First-principles data

r2SCAN+rVV10 run on tetragonal P4mm PbZr0.5Ti0.5O3(001) slab between two Ir-terminated IrAl(001) contacts held at the same potential, 17 cation planes thick, ending in (Zr,Ti)O2, ordered alloy, CsCl-type IrAl strained to fit the film, abrupt single-domain model, at the interface that the polarization points away from (remark: not checked against measurements; the electrode is strained by up to 5.7%) finished: areal density of Ti(film)–Ir(electrode) contacts = 12.6 per nm², minimum d(Ti–Ir) across the interface (film Ti, electrode Ir) = 3.13 Å, average Ti(film)–Ir(electrode) bond length = 3.13 Å